{"formula": "a-SiO2 terminated by OH at an areal density of 4.1 nm⁻²", "case": "gain peak (mostly the symmetric C-H stretch of CH3 bonded to C) in the infrared difference spectrum (after less before, reacting groups only, field normal to the surface, 20 cm-1 line width) of the step O-H* + SiMe3(NEt2) → O-SiMe2(NEt2)* + CH4, cell area 1.5 nm²", "xc": "r²SCAN+rVV10", "remark": "not checked against measurements; one small patch, and a learned potential made the glass; the product may have lower forms", "IR intensity gain per cell, expressed as a single line of equal peak height [km/mol]": 12}